Computed values

At the r²SCAN level, Sr2Ag3ZnSn4 (space group P-4m2) shows an elastic stiffness C44 of 9.9 GPa.
At the r²SCAN level, Hf2CoGe2 (space group C2/m) shows an elastic stiffness C46 of 4.1 GPa.
At the r²SCAN level, orthorhombic Cr2MnAl (space group Immm) (remark: elastically unstable) shows an elastic stiffness C44 of -18.4 GPa.
According to r²SCAN, monoclinic CuP2S6 (space group C2/c) has an elastic stiffness C15 of 1.2 GPa.
According to r²SCAN, tetragonal Fe2GaAl (space group P4/mmm) has an elastic stiffness C11 of 348 GPa, an elastic stiffness C12 of 15.7 GPa, an elastic stiffness C13 of 79.7 GPa, an elastic stiffness C33 of 237 GPa, an elastic stiffness C44 of 87.0 GPa and an elastic stiffness C66 of 34.8 GPa.
According to r²SCAN, monoclinic NiP4 (space group C2/m) has an elastic stiffness C15 of 0.9 GPa and an elastic stiffness C35 of 4.0 GPa.
At the r²SCAN level, La2MgNi4Ga3 (space group P-4m2) shows an elastic stiffness C44 of 10.7 GPa.
According to r²SCAN, monoclinic CaIn(PO4)2 (space group C2/m) has an elastic stiffness C44 of 38.7 GPa and an elastic stiffness C35 of -0.2 GPa.
According to r²SCAN+U, monoclinic CoP2O7 (space group P2_1) has an elastic stiffness C11 of 196 GPa, an elastic stiffness C12 of 47.2 GPa, an elastic stiffness C13 of 53.5 GPa, an elastic stiffness C22 of 127 GPa, an elastic stiffness C23 of 68.3 GPa and an elastic stiffness C33 of 129 GPa.
At the r²SCAN level, Sr2Cu3AgSn4 (space group P-4m2) shows an elastic stiffness C44 of 16.8 GPa.
According to r²SCAN, tetragonal V14MoIr (space group P4/mmm) has an elastic stiffness C44 of 39.2 GPa and an elastic stiffness C66 of 38.4 GPa.
At the r²SCAN level, orthorhombic Mg8RuSn2 (space group Immm) shows an elastic stiffness C44 of 30.7 GPa.
At the r²SCAN+rVV10 level, monoclinic NbI3 (space group C2/c) shows an elastic stiffness C46 of 0.2 GPa.
According to r²SCAN+U, MgMnSbO6 (space group P-31c) has an elastic stiffness C44 of 13.4 GPa and an elastic stiffness C15 of -21.6 GPa.
At the r²SCAN level, Ti6Co7Ga16 (space group I4/mmm) shows an elastic stiffness C12 of 47.7 GPa and an elastic stiffness C13 of 99.8 GPa.
At the r²SCAN level, triclinic CoMn2RuN4 (space group P1) shows an elastic stiffness C24 of 4.3 GPa, an elastic stiffness C26 of -3.9 GPa and an elastic stiffness C34 of -4.3 GPa.